formula	space group	system	theory	remark	result
MnB	Cmcm	Cu substituting for Mn, 1 in 12	LDA	-	DOS within ~0.4 eV of EF 0.758 states/eV per atom; spin polarization near the Fermi level 21.78 %; net spin magnetization integrated over the cell 16.49 μB; maximum spin magnetic moment on a single atom 1.777 μB
Mn₃Fe₃Co₂Ni₄	P4mm	-	PBEsol	-	cell parameter a 2.438 angstrom; c lattice constant 21.14 angstrom
HfTiCu₃	P4/nmm	(100) slab, 6.3-Å-thick slab	HSE06	doubtful: the k-mesh, or the interpolation on it, may be too coarse	electron work function 3.71 eV
TiPdP	Pnma	(001) slab, 7.3-Å-thick slab	SevenNet-l3i5 (machine-learned potential)	-	E_surf 1.20 J/m²